orthorhombic sodium tantalum oxide (space group Pnma) was studied in r2SCAN, under hydrostatic pressure, where its bulk modulus under hydrostatic pressure equals 133 GPa.
bixbyite lutetium(III) oxide was studied in r2SCAN, under hydrostatic pressure, where its bulk modulus under hydrostatic pressure equals 164 GPa.